Computed values

compound & symmetry & case & functional & remark & result \\
\hline
ZnTi(BO$_3$)$_2$ & P2$_1$/c, no. 14 & silicon-for-boron substitution (Si$_{\mathrm{B}}$) & r²SCAN with HSE06 band edges & further charges may be stable & zero-phonon line for hole capture in charge state 0 3.34 eV; reorganization energy for hole capture by the q = 0 defect 0.83 eV; mean phonon energy ħω for hole capture at q = 0 99 meV; lower bound on the Huang–Rhys factor S for hole capture in charge state 0 8.3; classical barrier ΔE$_b$ for non-radiative hole capture in the 0 charge state 1.90 eV; free-to-bound emission peak (radiative hole capture, initial q = 0) 2.51 eV \\
Na$_3$POS$_3$ (010) surface & Cmc2$_1$, no. 36 & Na$_2$S-terminated, with NaS$_2$ beneath, from the bulk band edges & HSE06 & - & CBM depth below vacuum 1.8 eV \\
Ge$_2$S$_3$ & Pnma, no. 62 & arsenic-for-sulfur substitution (As$_{\mathrm{S}}$), 4c site at fractional coordinates (0.03, 0.25, 0.4), growth optimized for forming this defect & r²SCAN+rVV10 with HSE06 band edges & - & ΔE$_f$(q = +1) with the Fermi energy at the VBM 0.36 eV; ΔE$_f$(q = -1) with the Fermi energy at the VBM 1.72 eV \\
Cd$_2$ZnSe$_3$ & Imm2, no. 44 & interstitial hydrogen (H$_{\mathrm{i}}$), optimal growth conditions for forming the defect & r²SCAN+rVV10 with HSE06 band edges & - & ΔH$_f$ (E$_F$ = E$_{VBM}$ + E$_g$/2) 1.53 eV \\